## polar orthorhombic zirconia, interstitial K
r2SCAN with HSE06 band edges + a polaron self-interaction correction results
remark: a lower state may be missing; the carriers may be the host's own
zero phonon line (hole capture at charge 0): 4.25 eV
relaxation energy (hole capture at charge 0): 1.03 eV
mean phonon energy (hole capture at charge 0): 61 meV
lower bound on the Huang Rhys factor (hole capture at charge 0): 16.9
classical barrier to nonradiative capture (hole capture at charge 0): 2.51 eV
emission width at 300 K (hole capture at charge 0): 0.65 eV

## alpha-quartz silica (P3_221), interstitial Mg
r2SCAN with HSE06 band edges results
remark: a lower state may be missing
zero phonon line (hole capture at charge 0): 5.16 eV
relaxation energy (hole capture at charge 0): 2.76 eV
mean phonon energy (hole capture at charge 0): 61 meV
classical barrier to nonradiative capture (hole capture at charge 0): 0.52 eV
emission width at 300 K (hole capture at charge 0): 1.06 eV

## Aurivillius-phase SrBi2Ta2O9 (Cmc21), In on Sr's site
r2SCAN with HSE06 band edges + a polaron self-interaction correction results
remark: a charge may not be stable; this method missed its lab check on levels
zero phonon line (hole capture at charge 0): 3.20 eV
relaxation energy (hole capture at charge 0): 1.29 eV
mean phonon energy (hole capture at charge 0): 46 meV
lower bound on the Huang Rhys factor (hole capture at charge 0): 28.1
classical barrier to nonradiative capture (hole capture at charge 0): 0.71 eV
emission width at 300 K (hole capture at charge 0): 0.68 eV

## LiNbO3-type lithium tantalate, interstitial W
r2SCAN with HSE06 band edges results
remark: a lower state may be missing; an unsure finite-size correction; the guest may have taken a host atom's site
zero phonon line (hole capture at charge +5): 3.07 eV
relaxation energy (hole capture at charge +5): 1.15 eV
mean phonon energy (hole capture at charge +5): 75 meV
lower bound on the Huang Rhys factor (hole capture at charge +5): 15.3
classical barrier to nonradiative capture (hole capture at charge +5): 0.81 eV
emission width at 300 K (hole capture at charge +5): 0.73 eV

## wurtzite cadmium selenide, Sn-on-Se substitution
r2SCAN+rVV10 with HSE06 band edges results
zero phonon line (hole capture at charge 0): 0.94 eV
relaxation energy (hole capture at charge 0): 0.32 eV
mean phonon energy (hole capture at charge 0): 14 meV
lower bound on the Huang Rhys factor (hole capture at charge 0): 22.4
classical barrier to nonradiative capture (hole capture at charge 0): 0.30 eV
emission width at 300 K (hole capture at charge 0): 0.31 eV

## AlN (aluminum nitride), Nb-on-Al substitution
r2SCAN with HSE06 band edges results
zero phonon line (hole capture at charge +1): 2.91 eV
relaxation energy (hole capture at charge +1): 0.77 eV
mean phonon energy (hole capture at charge +1): 86 meV
lower bound on the Huang Rhys factor (hole capture at charge +1): 9.0
classical barrier to nonradiative capture (hole capture at charge +1): 1.47 eV
emission width at 300 K (hole capture at charge +1): 0.63 eV

## B-tantalum pentoxide (C2/c), interstitial Pd
r2SCAN with HSE06 band edges results
remark: a lower state may be missing
zero phonon line (electron capture at charge +3): 2.60 eV
relaxation energy (electron capture at charge +3): 1.11 eV
mean phonon energy (electron capture at charge +3): 67 meV
lower bound on the Huang Rhys factor (electron capture at charge +3): 16.6
classical barrier to nonradiative capture (electron capture at charge +3): 0.50 eV
emission width at 300 K (electron capture at charge +3): 0.69 eV

## HfO2 (hafnium oxide) (Pca2_1), Au-on-Hf substitution
HSE06 results
zero phonon line (hole capture at charge -2): 3.06 eV
relaxation energy (hole capture at charge -2): 1.23 eV
mean phonon energy (hole capture at charge -2): 62 meV
lower bound on the Huang Rhys factor (hole capture at charge -2): 19.9
classical barrier to nonradiative capture (hole capture at charge -2): 0.68 eV
emission peak if radiative (hole capture at charge -2): 1.82 eV

## alpha-alumina, interstitial Cu
HSE06 results
remark: a lower state may be missing; the carriers may be the host's own; this method missed its lab check on levels
zero phonon line (electron capture at charge +2): 5.34 eV
relaxation energy (electron capture at charge +2): 1.49 eV
mean phonon energy (electron capture at charge +2): 87 meV
lower bound on the Huang Rhys factor (electron capture at charge +2): 17.1
classical barrier to nonradiative capture (electron capture at charge +2): 2.49 eV
emission peak if radiative (electron capture at charge +2): 3.85 eV

## cuprite cuprous oxide, interstitial Fe
r2SCAN with HSE06 band edges results
remark: a lower state may be missing
zero phonon line (electron capture at charge +2): 1.56 eV
relaxation energy (electron capture at charge +2): 0.06 eV
emission width at 300 K (electron capture at charge +2): 0.13 eV

## C (carbon) (Fd-3m), Pt substitutional
HSE06 results
zero phonon line (electron capture at charge +1): 2.86 eV
relaxation energy (electron capture at charge +1): 0.30 eV
mean phonon energy (electron capture at charge +1): 86 meV
classical barrier to nonradiative capture (electron capture at charge +1): 5.43 eV
emission peak if radiative (electron capture at charge +1): 2.56 eV
emission width at 300 K (electron capture at charge +1): 0.39 eV

## 4H-SiC (P63mc), Ta on C's site, on the 2a site with 4 Si neighbours at a mean 1.89 Å
DD-RSH-CAM results
zero phonon line (electron capture at charge +2): 1.91 eV
relaxation energy (electron capture at charge +2): 0.36 eV
mean phonon energy (electron capture at charge +2): 63 meV
classical barrier to nonradiative capture (electron capture at charge +2): 1.71 eV
emission peak if radiative (electron capture at charge +2): 1.56 eV
emission width at 300 K (electron capture at charge +2): 0.38 eV